## Ta6FeSn2 (P-62m)
r2SCAN results
volume: 18 Å³ per atom

## Ca5MnPb3 (P63/mcm)
r2SCAN + spin-orbit coupling results
magnetocrystalline anisotropy K: 0.94 MJ/m³
magneto-crystalline anisotropy energy E_MCA: 1.6 meV per magnetic atom